DFT results

Calculations on orthorhombic ZnGeN2 with r2SCAN yield an electronic permittivity by r2SCAN of 5.52. Calculations on Rb3Bi2I6Br3 [P21/c] with r²SCAN+rVV10 yield a density of 4.76 g/cm³, an energy above competing phases of 5 meV/atom and a cohesive energy of 2.62 eV/atom.